formula, symmetry, case, method, remark, result
interstitial hydrogen near the interface between amorphous Al2O3 and bixbyite In2O3(001), -, "depth of 1.2 Å in amorphous Al2O3 from interface 1, 1 O neighbor(s) in charge state +1, 2 In neighbor(s) in charge state -1", r²SCAN, one site in one model; one charge is only metastable; the same calculation in HSE06 missed its lab check, ε(+1/0) relative to the valence band maximum of bixbyite In2O3 4.86 eV
α-quartz SiO2, "P3221, No. 154", "complex formed by B on the Si site and S on the O site, charge 0, spin 1/2, about C1 symmetry, nucleus: Si with 3 O at 1.61 Å and 1 S at 2.09 Å, 2.09 Å from the atom with the most spin", r2SCAN on HSE06 geometries, -, atomic spin population (Voronoi partitioning) 0.005 electrons
amorphous indium gallium zinc oxide with an atomic ratio of In:Ga:Zn = 3:1:2, -, "In atom (bonded to 5 O; 3.23 Å from the defect) at an O vacancy (charge 0; the missing O was bonded to 1 In and 2 Zn; nearest metals Zn at 1.7 Å, Zn at 1.8 Å, In at 1.8 Å, In at 3.2 Å and Ga at 3.5 Å)", r²SCAN, not checked against measurements; a learned potential made the glass; with the core hole its sign may differ, initial-state ΔBE(In 1s) vs. the In mean in the defect-free film 0.46 eV; initial-state indium 1s core-electron binding energy minus that of the same atom without the defect 0.06 eV
m-HfO2, -, "complex formed by Al on the Hf site and La on the Hf site, ground-state structure at each charge state q", r²SCAN, not checked against measurements, "Ω_rel for q = -2 with EF at the valence-band maximum 11.3 Å^3; relaxation volume in charge state -2 with the Fermi level at the conduction band minimum 9.6 Å^3; change in formation energy per unit tensile biaxial strain in the (001) plane for charge state -2 with the Fermi level at the valence band maximum -125 meV/%; strain coefficient of the formation energy for uniaxial stress along [100], tension positive, charge state q = -2, EF = VBM -144 meV/%"
monoclinic ZrO2, "P21/c, No. 14", "complex formed by N on the O site and Ti on the Zr site, charge state -1, at the O site coordinated by 4 Zr at 2.15–2.27 Å", r²SCAN, -, QTAIM charge of a single O atom 2.2 Å away from the defect centre -1.25 e; ⟨q_Bader⟩ over 2 O atoms at 2.3 Å from the defect centre -1.33 e; QTAIM charge of a single O atom 2.6 Å away from the defect centre -1.26 e; QTAIM charge of a single Zr atom 2.6 Å away from the defect centre 2.60 e; QTAIM charge of a single O atom 2.7 Å away from the defect centre -1.34 e; QTAIM charge of a single Zr atom 2.8 Å away from the defect centre 2.61 e
a-InZnO (In:Zn = 1:1), -, "O atom (bonded to 1 In and 3 Zn; 3.43 Å from the defect) (the lower in coupling of 2 such) at an O vacancy holding one H (charge -1; as H on metal; the missing O was bonded to 1 In and 2 Zn; nearest metals Zn at 1.7 Å, In at 1.9 Å, Zn at 2.0 Å, Zn at 3.1 Å and Zn at 3.4 Å)", r²SCAN, "such values missed their lab check; a learned potential made the glass; it may ionize in a larger cell; metals trap two of the electrons, and in HSE06 such forms are almost never as stable as charge +1", NQCC C_Q for ¹⁷O -1.87 MHz; η (EFG) 0.78
"Mo(110)-(2×1)-O (θ = 1/2, 3-fold hollow sites)", -, "Cl atom (bonded to Hf, and to 2 Mo of the surface) of intact adsorbed HfCp2Cl2, at a coverage of 0.89/nm²", r2SCAN on r2SCAN+rVV10 geometries, -, "ground-state Bader charge of Cl -0.65 e; Cl Bader charge (core-hole state, incl. hole charge) -0.06 e; Bader electron gain ΔN of the adsorbate in response to core ionization (overestimates the transferred charge) 0.46"
aqueous cleavage of the Si-O bond of Si(OH)2-O in the ring Si(OH)2O(SiH2O)4 (a cluster model of SiO2) by F⁻ with NH4⁺, -, "microsolvated by 3 additional H2O, c(preassociated etchant) = 1 mol/L, associative path", ωB97M-V/SMD//B3LYP-D4, this method missed its lab check, "reactant-complex free energy at 25 °C, referenced to the free reactants 3.8 kJ mol⁻¹; first transition-state free energy referenced to the reactants at infinite separation (silicon–fluorine bond formation, 25 °C) 32.8 kJ mol⁻¹; Gibbs free energy of the intermediate (adduct) relative to the separated reactants at 25 °C 13.5 kJ mol⁻¹; Gibbs energy of the Si–O cleavage transition state (TS2) at 25 °C measured from the reactants at infinite separation 54.6 kJ mol⁻¹; free energy of the product complex with respect to the isolated reactants at 25 °C 26.9 kJ mol⁻¹"